Computed values

We ran GGA-PBEsol on PtNi₈ [I4/mmm] (remark: without LO-TO splitting) and found that its top optical phonon is 283 cm⁻¹.
When Hf4NiSi [P4/mcc] is calculated with GGA-PBEsol (remark: without LO-TO splitting), the top optical phonon is 342 cm⁻¹.